Calculated properties

At the PBEsol ΔSCF on r2SCAN+rVV10 geometries level, an F atom (bonded to 2 Al of the surface) of reacted F2 (split into 2 × F (on Al)) on bare AlN(10-10) (coverage 1.08 per nm²) (remark: its lab check passed, but had no case like this; other products may be lower) shows a F 1s BE (vs. E_vac of the adsorbate-free surface, one-point calibration to experiment) of 691.62 eV.

At the PBEsol ΔSCF on r2SCAN+rVV10 geometries level, a C atom (bonded to 3 H and C; one of 2 alike) of intact adsorbed AlMe2(OiPr) on α-cristobalite SiO2(101) with 4.9 F per nm² (coverage 0.61 per nm²) (remark: its lab check passed, but had no case like this) shows a C 1s BE (vs. E_vac of the adsorbate-free surface, one-point calibration to experiment) of 291.12 eV.

At the r2SCAN+rVV10 level, a substrate-free Hf0.5Zr0.5O2 film with a thickness of 8 cation layers, cut parallel to the (101) plane of the polar Pca21 crystal (P along c, Hf and Zr ordered on alternate planes, Cl substituted for 1 O per 37 Å² on each face, 2 Cl per O removed) (remark: not checked against measurements; it may have no barrier to the lower form; only metastable) shows a cation layer 7–8 spacing change vs. bulk (layer 1 at the positive polar face) of -8.1 %.

At the HSE06 ΔSCF on r2SCAN geometries level, an O atom (neighbours Zn at 1.91 Å (which has 4 O), Zn at 1.93 Å (4 O), In at 2.02 Å (5 O)) in amorphous indium zinc oxide with an atomic In:Zn ratio of 1:5 (defect-free quenched configuration #6) (remark: not checked against measurements; a learned potential made the glass) shows a XPS chemical shift ΔE_b of the O 1s level relative to its mean in the defect-free film of -0.59 eV.

At the r²SCAN level, an O atom (bonded to 1 In and 3 Zn; 2.54 Å from the defect) at an O vacancy holding one H (charge -1; as H on metal; the missing O was bonded to 2 In and 2 Zn; nearest metals Zn at 1.9 Å, In at 1.9 Å, Zn at 2.4 Å, In at 2.6 Å and Zn at 3.0 Å) in amorphous indium zinc oxide with an atomic In:Zn ratio of 1:2 (remark: such values missed their lab check; a learned potential made the glass; it may ionize in a larger cell; metals trap two of the electrons, and in HSE06 such forms are almost never as stable as charge +1) shows a C_Q(¹⁷O) of 2.87 MHz and an EFG tensor asymmetry of 0.84.

According to ωB97M-V//ωB97X-D3(BJ), the gas-phase dissociation Nb(O)H(OiPr)2 → NbO(OiPr)2 + H (remark: not checked against measurements) has a BDE(0 K) of 3.16 eV.

At the r²SCAN level, a Zn atom (bonded to 5 O; 3.63 Å from the defect) at an O vacancy holding one H (charge +1; as H on metal; the missing O was bonded to 3 Ga; nearest metals Ga at 1.8 Å, Ga at 2.1 Å, Ga at 2.9 Å, Ga at 3.1 Å and Ga at 3.7 Å) in amorphous gallium zinc oxide with an atomic Ga:Zn ratio of 5:1 (remark: such values missed their lab check; a learned potential made the glass; includes a lasting rearrangement of the glass) shows a zinc-67 quadrupolar coupling C_Q of 19.5 MHz and an EFG tensor asymmetry of 0.83.

At the r2SCAN+rVV10 level, a Cl atom (bonded to Al of the surface) of the adsorbed product of the step BCl3 → BCl2* + Cl* on bare (0001) surface of α-Al2O3 (adsorbed at an areal density of 0.73/nm²) (remark: the product may have lower forms) shows a Cl–Al bond length to the surface of 2.15 Å and a height along the surface normal, measured from the adsorbate-free slab's topmost heavy atom of 2.6 Å.

According to rev-vdW-DF2, an ordered monolayer of the sulfonic acid C10H5F17O3S (R-SO3H → RSO3* + H*, R = 1H,1H,2H,2H-perfluorodecyl, H* on a surface anion) on bare monoclinic ZrO2(001) (1.86 molecules per nm², 1 per cell) (remark: this kind of calculation missed its lab check; includes a rearrangement of the surface) has a molecular layer thickness, taken as the vertical distance from the uncoated surface's top atom to the layer's top atom, H not counted of 9.6 Å.

According to rev-vdW-DF2 with HSE06 band edges, yttrium substituting for barium in rhombohedral BaTiO3 in R3m, rhombohedral (atoms exchanged with reservoirs of the pure elements) (remark: not checked against measurements) has a formation energy for E_F in the middle of the band gap of -1.30 eV and a defect charge state q (E_F at midgap) of 1 e.

According to ωB97M-V/C-PCM//B3LYP-D4, the aqueous cleavage of the Ge-O bond of GeH2(GeH3)-OH (a cluster model of germanium) by acid hydrolysis with H3O⁺ (3 further explicit waters, etchant at 1 mol/L, associative path) (remark: this method missed its lab check; the change with temperature is unreliable; rough, as its top isn't a saddle) has a log10 of the Eyring rate constant per bond (s⁻¹) at 80 °C and 1 M etchant of 5.2 and a log10 of the Eyring rate constant per bond (s⁻¹) at 160 °C and 1 M etchant of 5.1.

According to r2SCAN+rVV10, the band of the torsion of NH2 bonded to Si (mixed with the wag of NH2 bonded to Si; one mode per cell) at the reacting site before the step N-H* + N-Hf(NH2)3* → (N)2Hf(NH2)2* + NH3 (earlier: HfCl4 binds at N-H and loses Cl as HCl, then NH3 replaces the grafted group's Cl with NH2, releasing HCl (three times)) on (0001) surface of β-Si3N4 bearing 6.0 NH2 and 6.0 NH per square nanometer (cell area 1.5 nm²) (remark: not checked against measurements) has an IR intensity per cell with the field normal to the surface of 0.5 km/mol.

According to r2SCAN molecular dynamics, the recoil ejection of SiF from the surface of H-passivated Si(110) (one H per top-layer Si) after substitution of F for H at 2.4 nm⁻² (COM kick to SiF along the outward normal, E_recoil = 10.07 eV, 3 Si-Si bonds to slab, group's Si at depth 1.31 Å from topmost atom, A_cell = 1.25 nm², T = 0 K, one run) has a peak restoring force on the SiF group of 4.19 eV/Å, a vertical displacement of SiF at maximum force of 1.34 Å, an angle of departure from the surface normal as the recoiling SiF comes clear of 37 degrees, a lateral KE of the ejected SiF as it comes clear of 0.40 eV, a kinetic energy of SiF in its center-of-mass frame as it clears the surface of 0.54 eV and an E_k(slab) when the SiF gets clear of the surface of 0.80 eV.

At the r2SCAN+rVV10//rev-vdW-DF2 level, the reaction Al(CH3CH(CH2)CH3)3I* → Al(CH3CH(CH2)CH3)3* + I* on Al/Cu-terminated θ-CuAl2(101) (remark: this method puts whole depositions too far uphill) shows a reaction energy at infinite separation of the adsorbed species of -0.28 eV.

According to G0W0@ωB97X-D3(BJ)//ωB97X-D3(BJ), gaseous AlH2(OSiMe3) (name: dihydrido(trimethylsiloxo)aluminium) (remark: not checked against measurements) has an IE of occupied level 14, numbered from the top with degenerate levels merged of 22.9 eV and an IE of occupied level 15, numbered from the top with degenerate levels merged of 29.6 eV.

At the HSE06 level, S on C's site next to S on C's site in C in Fd-3m (charge -1, spin 1/2, about Cs symmetry) shows a total carbon spin population of 0.70 electrons and a total sulfur spin population of 0.30 electrons.

At the HSE06 level, cation–anion codoped Pca2₁ HfO2 (V on 12.5% of cation sites, N on 6.25% of anion sites) (zero stress, single Hf28V4O60N4 SQS, single domain, axis 1 ∥ long axis, axis 3 ∥ P (fluorite reference)) (remark: not checked against measurements) shows a piezoelectric stress constant e33 of -2.28 C/m2, a piezoelectric stress constant e31 of -3.45 C/m2, a piezoelectric stress constant e32 of -1.25 C/m2, a piezoelectric stress constant e15 of -0.67 C/m2 and a piezoelectric stress constant e24 of 0.31 C/m2.

According to HSE06 band edges on the r2SCAN+rVV10 line-up, ferroelectric t-KNbO3(001) (P4mm) between (001)-oriented platinum plates with no voltage across them (thickness 16 cation planes, NbO2 at the lower interface and KO at the upper, fcc Pt at the film's in-plane lattice constant, abrupt interfaces, one domain, P↑ pointing at the top interface) (remark: this method missed its lab check; a band edge is near the Fermi level in r2SCAN+rVV10, so carriers may spill into the film) has a φ_Bn at the interface where P points from the electrode into the film of 0.29 eV, a Φ_n (P pointing toward the interface) of 0.27 eV, a p-type SBH (polarization away from the interface) of 2.62 eV and a hole barrier height for polarization directed toward the interface of 2.64 eV.

According to LAK on r2SCAN geometries, a Ga atom (bonded to 4 O; 3.99 Å from the defect) at an O vacancy (charge 0; the missing O was bonded to 1 In, 1 Ga and 2 Zn; nearest metals Zn at 1.6 Å, Zn at 1.6 Å, In at 2.0 Å, Ga at 2.3 Å and Zn at 3.3 Å) in amorphous mixed oxide of indium, gallium and zinc in the atomic proportions 2:1:3 (remark: such values missed their lab check; a learned potential made the glass) has a C_Q (e²qQ/h) of ⁷¹Ga of 13.1 MHz.

At the r2SCAN on r2SCAN+rVV10 geometries level, a surface Hf atom (bonded to 6 O, and to C of the adsorbate; 0.7 Å below the adsorbate-free surface's top heavy atom) beside the adsorbed product of the step GaEt3 → GaEt2* + Et* on clean monoclinic HfO2(-111) surface (adsorbed at an areal density of 0.76/nm²) (remark: the product may have lower forms) shows a ground-state Bader charge of Hf of 2.59 e and a Bader charge of Hf with the core hole (hole charge included) of 2.66 e.

At the r²SCAN level, a pair made of silicon substituting for lanthanum and an oxygen monovacancy in hexagonal La2O3 in P-3m1, trigonal (charge state +3, on the O site with 6 La neighbors at 2.73 Å and the O site with 4 La neighbors at 2.37–2.45 Å) (remark: such values missed their lab check) shows an initial-state O 1s BE shift vs. pristine bulk (one atom, 1.5 Å from defect center) of 0.27 eV, an initial-state O 1s BE shift vs. pristine bulk (one atom, 2.4 Å from defect center) of 0.82 eV, an initial-state O 1s BE shift vs. pristine bulk (one atom, 3.2 Å from defect center) of 0.82 eV, an initial-state O 1s BE shift vs. pristine bulk (one atom, 3.8 Å from defect center) of 0.32 eV, an initial-state O 1s BE shift vs. pristine bulk (one atom, 4.3 Å from defect center) of 0.45 eV and an initial-state O 1s BE shift vs. pristine bulk (one atom, 4.5 Å from defect center) of 0.76 eV.

According to RPBE//rev-vdW-DF2, the reaction AlH(CH3)2* → AlH(CH3)* + CH3* on Al/Ir-terminated IrAl(110) precovered with 7.8 CH3 per nm² (1.02 nm² cell) (remark: an adsorbed state may be short-lived; the saddle has no imaginary mode on a rigid slab; the surface itself rearranges; the layer rearranges into a higher form than its reference, and a lower one may exist; the reactant is unbound in this method, so this means little) has an E_TS − E_IS, with the adsorbed reactant as initial state of 2.60 eV.

According to HISS, beryllium substituting for silicon in 3C-SiC in F-43m, cubic (spin-polarized, total moment 1 μB at charge state -1 and 0 μB at charge state -2) (remark: such values missed their lab check) has a vertical optical emission energy, conduction band to defect, charge -1 before capture of 0.28 eV, an E_abs for electron photoemission to the conduction band from q = -2 (vertical) of 1.92 eV, an E_em for hole capture at q = -2 (vertical, if radiative) of 0.84 eV and an E_opt (vertical), hole photoionization to the valence band from charge -1 of 2.48 eV.

At the r²SCAN level, migration of the molybdenum interstitial in wurtzite BeO (path: the lowest for long-range travel within one plane, charge +2) (remark: the supercell may bias an open shell's anisotropy; not checked against measurements) shows a lowest eigenvalue of the saddle-point elastic dipole tensor relative to the orientation-averaged ground state (positive for lattice expansion) of -8.7 eV, an intermediate principal value of the saddle-point elastic dipole tensor relative to the orientation-averaged ground state (positive = expansive) of -3.3 eV and a largest principal value of the saddle-point elastic dipole tensor relative to the orientationally averaged ground-state dipole tensor (positive for lattice expansion) of 8.7 eV.

At the optB88-vdW on rev-vdW-DF2 geometries level, an ordered monolayer of the thiol C11H24S (R-SH → RS* + ½ H2, R = undecyl) on bare Ir(111) (3.93 molecules per nm², 1 per cell) (remark: not checked against measurements; a thicker slab probably binds a little more strongly) shows a reaction energy per molecule relative to the uncoated surface and gas-phase molecules (negative = favorable) of -2.96 eV.

According to rev-vdW-DF2, the reaction HCOOH* → HCO* + OH* on Mo(110) precovered with 1.7 (CH3)3CN per nm² (1.75 nm² cell) (remark: this method missed its lab check on clean surfaces' barriers; the clean surface's cell may differ in width) has a change in transition-state energy from the clean surface, with both energies relative to the gas of -0.02 eV.

According to harmonic transition-state theory on RPBE//rev-vdW-DF2, the reaction Ru(PhEt)* → Ru* + PhEt* on Ru(10-15) (PhEt: ethylbenzene) (remark: an adsorbate's ring lies on the surface, and has nearly left its metal; the barrier may be too low, as DFT didn't follow the whole path) has a decadic logarithm of the forward rate coefficient in s⁻¹ at 200 °C of 1.8, a decadic logarithm of the forward rate coefficient in s⁻¹ at 300 °C of 3.7 and a decadic logarithm of the forward rate coefficient in s⁻¹ at 400 °C of 5.1.

At the HSE06 level, interstitial tantalum in InAl3P4 in P-43m, cubic (ordered structure, atoms exchanged with the bulk elements) (remark: a lower state may be missing; a hybrid suits this metal reservoir poorly; not checked against measurements) shows a formation energy in the -1 charge state with the Fermi level at the valence band maximum of 6.52 eV.

At the ωB97M-V/SMD//B3LYP-D4 level, the aqueous cleavage of the Mo-O bond of MoO2(OH)-OMoO2OH (a cluster model of MoO3) by NH2OH (by its O) (3 further explicit waters, etchant at 1 mol/L, a path on which the metal first binds the new group) (remark: this method missed its lab check; the change with temperature is unreliable; the metal has fewer neighbors than in many solids, so may react far more easily than its film; the metal may hold too few waters; ωB97M-V's barriers on metals are below measured ones; forms with a further bridge, which can be much lower, were left out) shows a maximum Gibbs energy rise from the reactants or any minimum to a later transition state at 80 °C of 35.3 kJ mol⁻¹ and a log10 of the Eyring rate constant per bond (s⁻¹) at 80 °C and 1 M etchant of 7.6.

At the ωB97X-D3(BJ) level, a gas-phase ligand-exchange intermediate (reactants VCl4 + AlI3, products VCl3I + AlClI2) (doublet, with both the old and the new bonds, off the path) shows an entropy change from the isolated reactants at 298 K and 1 bar of -161.6 J/(mol K), a Hirshfeld charge of the first reactant fragment of 0.04 e and a net unpaired spin population on the atoms from the first reactant of 0.99.

According to r2SCAN ΔSCF on r2SCAN+rVV10 geometries, a surface Ti atom (bonded to 5 O, and to C of the adsorbate; 0.7 Å below the adsorbate-free surface's top heavy atom; one of 2 alike) beside intact adsorbed MgCp2 on pristine (101) facet of anatase TiO2 (adsorbed at an areal density of 0.86/nm²) (remark: its lab check passed, but had no case like this; partly dissociated, with a bond stretched by over 18%; less sure for a transition metal in a compound) has an initial-state contribution to the Ti 2p3/2 core-level shift relative to the substrate peak of -0.19 eV.

According to LDA, ZrSSe on ZrSe2 with the S plane at the interface (S-Zr-Se upward), sliding from AbC AcB to AbC BaC stacking (stacking listed bottom to top, anions in uppercase, layers strained to a common in-plane lattice constant) (remark: not checked against measurements; rough, as the gap is nearly or fully closed; the LDA lacks long-range dispersion) has a binding energy between the layers in the AbC BaC stacking of 11.36 meV Å⁻².